First-principles data

Calculations on Zr3GeO8 [I-42m] with r²SCAN+rVV10 yield a work of adhesion to Al(111) by r2SCAN+rVV10 of 1.59 J/m² and a wetting ratio with Al(111) by r2SCAN+rVV10 of 0.725. With r²SCAN+rVV10, we obtain for Zr3Al [Pm-3m] a work of adhesion to Al(111) by r2SCAN+rVV10 of 3.06 J/m², an energy of the interface with Al(111) by r2SCAN+rVV10 of 0.05 J/m² and a wetting ratio with Al(111) by r2SCAN+rVV10 of 1.394. With r²SCAN+rVV10, we obtain for La3ThAs4 [Cmmm] a work of adhesion to Al(111) by r2SCAN+rVV10 of 1.17 J/m² and a wetting ratio with Al(111) by r2SCAN+rVV10 of 0.532.